Simulation summary

Q: What does r2SCAN+rVV10 give for RaInP in Pnma?
A: The ρλ along the worst axis is 947 ×10⁻¹⁶ Ω m².

Task: estimate the r2SCAN result for Sc2Zn3In3 in P-6m2.
Answer: ρλ along the worst axis 17.7 ×10⁻¹⁶ Ω m²

Q: What does r2SCAN give for Co2Np in R3m?
A: The ρλ along the worst axis is 45.3 ×10⁻¹⁶ Ω m².

Q: What does r2SCAN+rVV10 give for As2GeLa6Te3 in C2/m?
A: The ρλ along the worst axis is 31.2 ×10⁻¹⁶ Ω m².

Task: estimate the r2SCAN result for GdIn6La in P4/mmm.
Answer: ρλ along the worst axis 14.7 ×10⁻¹⁶ Ω m²

Q: What does r2SCAN give for NiCuGa in Cm?
A: The ρλ along the worst axis is 9.68 ×10⁻¹⁶ Ω m².

Q: What does r2SCAN give for La2Si3 in P-1?
A: The ρλ along the worst axis is 53.7 ×10⁻¹⁶ Ω m².

Q: What does r2SCAN give for Cu2GaPt8 in C2/m?
A: The ρλ along the worst axis is 19.6 ×10⁻¹⁶ Ω m².

Q: What does r2SCAN give for Au4PdY5 in P4/mmm?
A: The ρλ along the worst axis is 20.7 ×10⁻¹⁶ Ω m².

Task: estimate the r2SCAN result for ZrFe4B2 in P42/mnm.
Answer: ρλ along the worst axis 13.0 ×10⁻¹⁶ Ω m² and charge-current spin polarization Pj 44 %

Q: What does r2SCAN give for Al21Rh4 in Cmce?
A: The ρλ along the worst axis is 163 ×10⁻¹⁶ Ω m².

Task: estimate the r2SCAN result for AlCa8In2 in Immm.
Answer: ρλ along the worst axis 89.8 ×10⁻¹⁶ Ω m² and charge-current spin polarization Pj 20 %

Task: estimate the r2SCAN result for Ga2Rh3Y in P6/mmm.
Answer: ρλ along the worst axis 28.6 ×10⁻¹⁶ Ω m²

Q: What does r2SCAN give for LaRh5Si2 in Immm?
A: The ρλ along the worst axis is 19.0 ×10⁻¹⁶ Ω m².

Q: What does r2SCAN give for In5Y4 in P6_3/mcm?
A: The ρλ along the worst axis is 33.1 ×10⁻¹⁶ Ω m².

Q: What does r2SCAN give for BNiTa4 in P4/mcc?
A: The ρλ along the worst axis is 29.8 ×10⁻¹⁶ Ω m².